Formula; Space group; Functional; Result
Al4Ca2Cu3Pt; P-4m2; r2SCAN meta-GGA; "nearest neighbours (Cu–Al) 2.47 Å; nearest neighbours (Pt–Al) 2.47 Å; nearest neighbours (Ca–Cu) 3.17 Å"
C3Hf4S; P63/mmc; r2SCAN meta-GGA; volume 13.7 Å³ per atom
La5Pt2Sn; I4/mcm; r2SCAN meta-GGA; volume 30.0 Å³ per atom
N8Sc3TaZr3; R-3m; r2SCAN meta-GGA; "unscreened plasma energy of free electrons 4.60 eV; lowest plasmon 1.73 eV; width of clear window above plasmon 1.01 eV; sunlight absorbed by an opaque piece 57 %; daylight through a 10 nm film 87 %; width of hyperbolic range 0.00 eV"